Calculated properties

| crystal | space group | theory | result |
|---|---|---|---|
| Tb2CuGe4O12 | P-1 | DFT-r2SCAN | modulus of rigidity 43.4 GPa; elastic modulus (E) 114 GPa; lateral contraction ratio ν 0.31; ρ 5.68 g/cm³; hydrostatic bulk modulus 94.1 GPa; A_U 1.1 |
| Pt₈Pd₂Cr | C2/m | DFT-r2SCAN | modulus of rigidity 73.5 GPa; elastic modulus (E) 200 GPa; lateral contraction ratio ν 0.36; ρ 18.3 g/cm³; hydrostatic bulk modulus 240 GPa; A_U 0.33 |
| Th4Fe13Sn5 | P4/mbm | DFT-r2SCAN | net spin magnetisation including spin-orbit coupling 33.39 μB per formula unit |
| Ga₃Na₄Ge₃O₁₂I | P4̄3n | DFT-r2SCAN | occupation n_4p per Ge atom 1.0; mean energy of the filled germanium 4p states measured from the valence band edge -3.91 eV; occupation n_2p per O atom 5.1; mean energy of the filled oxygen 2p states measured from the valence band edge -2.28 eV; occupation n_5p per I atom 5.7; mean energy of the filled iodine 5p states measured from the valence band edge -0.03 eV |